DFT results

titanium disilicide (TiSi₂) in No. 70, with a the shortest axis and c the longest by RPBE on rescaled r2SCAN geometries (remark: not checked against measurements) => bulk ballistic conductance per unit area along [1-10] at 300 K 0.613 ×10¹⁵ S/m²
RuAl in Pm-3m by PBEsol + non-self-consistent spin-orbit coupling on rescaled r2SCAN geometries (remark: not checked against measurements) => bulk ballistic conductance per unit area along [011] at 300 K 1.34 ×10¹⁵ S/m²
IrSi in Pnma by r²SCAN (remark: not checked against measurements) => bulk ballistic conductance per unit area along [010] at 300 K 0.681 ×10¹⁵ S/m²
dipalladium silicide (Pd₂Si) in No. 189 by RPBE on rescaled r2SCAN geometries (remark: not checked against measurements) => bulk ballistic conductance per unit area along [1-100] at 300 K 0.355 ×10¹⁵ S/m²